Formula & Symmetry & Case & Functional & (+/−) CTL above the VBM [eV] & (+/−) CTL below the CBM [eV] \\
\hline
alpha-quartz SiO$_{2}$ & P3$_{2}$21, #154 & V$_{\mathrm{O}}$–H$_{\mathrm{i}}$ & HSE06 & 5.19 & 2.60 \\